First-principles data

CaSnS<sub>3</sub> [R-3, no. 148] | r2SCAN+rVV10 | frequency of the highest optical mode at q = 0 neglecting LO–TO splitting 344 1/cm | strongest Raman mode frequency 334 1/cm | absolute Raman efficiency of the dominant line at wavenumbers greater than 50 cm⁻¹ 2048.4 10⁻⁹ per cm and steradian | total Raman scattering efficiency above 50 cm⁻¹ (excluding LO modes) 2973.8 10⁻⁹ per cm and steradian | area of the strongest Raman peak normalized to the total area above 50 cm⁻¹ (LO phonons omitted) 69 %
alpha-beryllium dichloride [Ibam, no. 72] | r2SCAN+D3 | frequency of the highest optical mode at q = 0 neglecting LO–TO splitting 696 1/cm | strongest Raman mode frequency 339 1/cm | absolute Raman efficiency of the dominant line at wavenumbers greater than 50 cm⁻¹ 66.4 10⁻⁹ per cm and steradian | area of the strongest Raman peak normalized to the total area above 50 cm⁻¹ (LO phonons omitted) 51 % | total Raman scattering efficiency above 50 cm⁻¹ (excluding LO modes) 130.2 10⁻⁹ per cm and steradian
Zr<sub>2</sub>BeSi [Amm2, no. 38] | r2SCAN | frequency of the highest optical mode at q = 0 neglecting LO–TO splitting 565 1/cm | frequency of the lowest-lying optical mode 178 1/cm | RMS phonon frequency 311 1/cm
NaWSbO6 [R3] | r2SCAN | frequency of the highest optical mode at q = 0 neglecting LO–TO splitting 971 1/cm | Raman shift of the strongest line from 120 to 400 cm⁻¹ 208 1/cm | absolute Raman efficiency of the dominant line in the 120–400 cm⁻¹ window 560.3 10⁻⁹ per cm and steradian | total Raman scattering efficiency in the 120–400 cm⁻¹ range (excluding LO modes) 592.3 10⁻⁹ per cm and steradian | area of the dominant Raman band in the 120–400 cm⁻¹ window normalised to the whole-spectrum area 76 %
Cs<sub>2</sub>PdH<sub>4</sub> [I4/mmm, no. 139] | r2SCAN | frequency of the highest optical mode at q = 0 neglecting LO–TO splitting 1862 1/cm | strongest Raman mode frequency 788 1/cm | absolute Raman efficiency of the dominant line at wavenumbers greater than 50 cm⁻¹ 243.6 10⁻⁹ per cm and steradian | total Raman scattering efficiency above 50 cm⁻¹ (excluding LO modes) 588.2 10⁻⁹ per cm and steradian | area of the strongest Raman peak normalized to the total area above 50 cm⁻¹ (LO phonons omitted) 41 %
CaCu5-type lanthanum pentanickel | r2SCAN | frequency of the highest optical mode at q = 0 neglecting LO–TO splitting 284 1/cm | frequency of the lowest-lying optical mode 77 1/cm | frequency of La vibrating in phase with its periodic images 103 1/cm
Rb2PdF6 [Fm-3m] | r2SCAN | frequency of the highest optical mode at q = 0 neglecting LO–TO splitting 596 1/cm | frequency ω of the phonon with the highest infrared intensity 596 1/cm | fraction of the total IR intensity in the strongest line 77 % | maximum IR mode intensity 789 km/mol per formula unit | ΣI_IR/V (all modes) 6.60 km/mol per Å³
Li2MgGeS4 [I-4] | r2SCAN | frequency of the highest optical mode at q = 0 neglecting LO–TO splitting 385 1/cm | Raman shift of the strongest line from 120 to 400 cm⁻¹ 364 1/cm | absolute Raman efficiency of the dominant line in the 120–400 cm⁻¹ window 489.7 10⁻⁹ per cm and steradian | total Raman scattering efficiency in the 120–400 cm⁻¹ range (excluding LO modes) 1039.9 10⁻⁹ per cm and steradian | area of the dominant Raman band in the 120–400 cm⁻¹ window normalised to the whole-spectrum area 46 %